r2SCAN run on D022 Al₃Ti finished: bulk modulus = 116 GPa [experimental value: bulk modulus 105.6 GPa (tI8, polycrystal, average of single-crystal constants)]